Computed values

hybrid DFT (HSE06) gives P on O's site in YAG (Y3Al5O12) (Ia-3d) a distance between P and its nearest neighbor O in the +5 charge state of 1.59 Å, a displacement of P from the lattice site in charge state +5 of 1.67 Å, a distance between P and its nearest neighbor O in the +3 charge state of 1.60 Å, a displacement of P from the lattice site in charge state +3 of 0.93 Å, a distance between P and its nearest neighbor O in the +1 charge state of 1.77 Å and a displacement of P from the lattice site in charge state +1 of 0.69 Å. DFT (r2SCAN) gives a freestanding (111) thin film (t = 0.74 nm) of NiAl (Pm-3m) (9 atomic layers, both faces Al-terminated) a relaxed interlayer spacing d_1,2 (layers numbered from the top) of 0.832 Å, a relaxed interlayer spacing d_2,3 (layers numbered from the top) of 0.690 Å and a relaxed interlayer spacing d_3,4 (layers numbered from the top) of 0.928 Å. hybrid DFT (HSE06) predicts that P on In's site in zinc-blende InP (F-43m) (in its lowest form at each charge) has a V_rel (q = 0) of -11.8 Å³, a dE_f/dε for biaxial strain in the (001) plane, tension positive, q = 0 of 48 meV/%, a strain derivative of the defect formation energy for uniaxial stress along [110] (tensile strain positive), charge state 0, minimum over defect orientations of -8 meV/% and a strain derivative of the defect formation energy for uniaxial stress along [110] (tensile strain positive), charge state 0, maximum over defect orientations of 55 meV/%. transition-state theory on optB88-vdW//r2SCAN+rVV10 gives the reaction O-H* + Ru(C6H6)(chd) → O-Ru(C6H6)(chd·H)* (Ru(C6H6)(chd) = (benzene)(1,3-cyclohexadiene)ruthenium) on a-SiO2 with an OH site density of 4.1 sites/nm² (1.45 nm² cell, gas at 10 Pa) (remark: r2SCAN+rVV10 missed its lab check on sticking probabilities; a lower path may exist; one patch of a glass that a learned potential made; the slab has a lower form) an activation energy for reaction out of the adsorbed state from the Arrhenius equation at 250 °C of 0.64 eV, a decadic logarithm of the rate coefficient in s⁻¹ for reaction out of the adsorbed state at 250 °C of 6.4, a log10(k_−1/s⁻¹) for the reverse step at 250 °C of 4.0 and a log10 of the forward turnover frequency in s⁻¹ at 250 °C, neglecting the reverse reaction of 3.6. scalar-relativistic MP2 gives a free pair of neutral lithium and lutetium atoms (lowest electronic state found, relative to the separate atoms) (remark: not checked against measurements) an interaction energy ΔE_int at 0.4 Å of 669.4 eV, an interaction energy ΔE_int at 0.45 Å of 479.4 eV, an interaction energy ΔE_int at 0.5 Å of 349.5 eV, an interaction energy ΔE_int at 0.6 Å of 196.4 eV, an interaction energy ΔE_int at 0.7 Å of 118.6 eV and an interaction energy ΔE_int at 0.8 Å of 75.41 eV. scalar-relativistic CCSD(T) gives an isolated pair of neutral O and Hf atoms (lowest electronic state found, spin-unrestricted) (remark: unlike r2SCAN's) a difference between the numbers of majority- and minority-spin electrons at 0.4 Å of 0.00, a difference between the numbers of majority- and minority-spin electrons at 0.6 Å of 2, a difference between the numbers of majority- and minority-spin electrons at 0.7 Å of 2, a difference between the numbers of majority- and minority-spin electrons at 0.8 Å of 2 and a difference between the numbers of majority- and minority-spin electrons at 1 Å of 0.00. r2SCAN+rVV10 gives the SOCl2/Si(100) adsorption system, bare p(2×2) substrate with buckled dimers (coverage 0.85 per nm², intact) (remark: at best metastable, as a reacted form is lower in r2SCAN+rVV10; a bond of the surface opens) a slab deformation energy of 1.79 eV, an adsorbate preparation energy of 2.58 eV, an interaction energy between the deformed adsorbate and the deformed surface of -7.00 eV, an E_c^nl contribution to E_ads of -0.34 eV, a ΔZPE of adsorption of 0.00 eV and a maximum adsorbate vibrational wavenumber (harmonic approximation) of 792 cm^-1. DFT-PBEsol predicts that O at an interstitial site in fcc Al (in the lowest form on its migration path) (remark: this method missed its lab check) has a diagonal component of the isotropic elastic dipole tensor, P_11 = P_22 = P_33 (positive for lattice expansion) of 4.4 eV.